Calculated properties

amorphous InGaZnO₄ quenched at 270 K/ps, In atom (bonded to 5 O; 3.39 Å from the defect) at an O vacancy holding one H (charge +1; as H on metal; the missing O was bonded to 1 In, 1 Ga and 2 Zn; nearest metals Zn at 1.6 Å, In at 2.2 Å, Zn at 2.6 Å, Ga at 3.1 Å and In at 3.4 Å) | DFT (r2SCAN) (remark: such values missed their lab check, which had only other elements; a learned potential made the glass; includes a lasting rearrangement of the glass; the sign means little, as η is near 1) | quadrupole coupling C_Q of ¹¹⁵In: -118 MHz | field-gradient asymmetry η: 0.91